Simulation summary

Formula, Symmetry, System, Functional, Result
HfZr5Au2Ag, Fmm2, (001) in-plane biaxial strain of +1.5%, MACE-MPA-0 (machine-learned potential), energy relative to the unstrained structure 1.944 meV/atom; mean in-plane normal stress in the tension-positive convention 0.961 GPa
PbCdSSe, R3m, (11-20) in-plane biaxial strain of +3%, PET-OMAD-S (machine-learned potential), energy relative to the unstrained structure 11.03 meV/atom; mean in-plane normal stress in the tension-positive convention 2.334 GPa
W3MoB8, P3m1, uniaxial strain ∥ [0001]: +1.6%, MACE-MPA-0 (machine-learned potential), "energy relative to the unstrained structure 3.531 meV/atom; uniaxial stress (+ tensile, − compressive) 7.516 GPa"
AgAuF4 (silver tetrafluoroaurate), I4/mcm, (001) in-plane biaxial strain of +2%, GGA-PBEsol, energy relative to the unstrained structure 1.370 meV/atom; mean in-plane normal stress in the tension-positive convention 1.042 GPa